crystal & space group & case & theory & remark & result \\
\hline
La$_3$In$_4$Ge & I4/mcm & Sb as a dilute alloying solute & r²SCAN & it replaces Ge & enthalpy of solution at saturation 0.03 eV; volume change 8.5 Å³ per solute atom \\
Ti2AlN & P63/mmc & dilute Co solute & r²SCAN & it replaces Al & enthalpy of solution at saturation 1.15 eV; volume change -2.6 Å³ per solute atom; solute magnetic moment 1.8 Bohr magnetons \\
HfTi7N8 & Fm-3m & dilute Ni solute & r²SCAN & it replaces Hf & enthalpy of solution at saturation 1.95 eV; volume change -5.0 Å³ per solute atom; solute magnetic moment 1.4 Bohr magnetons \\
ZrSn$_2$ & Fddd & Pd as a dilute alloying solute & r²SCAN & it replaces Sn & enthalpy of solution at saturation 1.77 eV; volume change -3.9 Å³ per solute atom \\
HoMn4Al8 & I4/mmm & dilute Te solute & r²SCAN & it replaces Al & enthalpy of solution at saturation 2.88 eV; volume change 10.2 Å³ per solute atom \\
V$_8$N & P4$_2$/mnm & Si as a dilute alloying solute & r²SCAN & it replaces V & enthalpy of solution at saturation 0.57 eV; volume change -1.5 Å³ per solute atom \\
La$_2$Zn$_6$Ge$_3$ & P-62m & As as a dilute alloying solute & r²SCAN & it replaces Ge & enthalpy of solution at saturation 0.85 eV; volume change 0.8 Å³ per solute atom \\
HfMoN$_2$ & Pnma & Ta as a dilute alloying solute & r²SCAN & it replaces Mo & enthalpy of solution at saturation 0.28 eV; volume change 1.7 Å³ per solute atom \\